Simulation summary

1. Ru(0001), with a quarter layer of O in hcp hollows (2×2), bis(cyclopentadienyl)ruthenium adsorbed, 1.01 nm² cell, gas at 10 Pa: transition-state theory on optB88-vdW//r2SCAN+rVV10 (remark: not checked against measurements) log10 of the equilibrium fractional coverage by the intact molecule, ignoring reactions (250 °C) -3.8